{"compound": "YRb2H5", "space_group": "I4mm, #107", "method": "HSE06", "volume per atom [Å³/atom]": 34}
{"compound": "LiLuCaS3", "space_group": "C2/m, #12", "method": "PBEsol", "volume per atom [Å³/atom]": 20}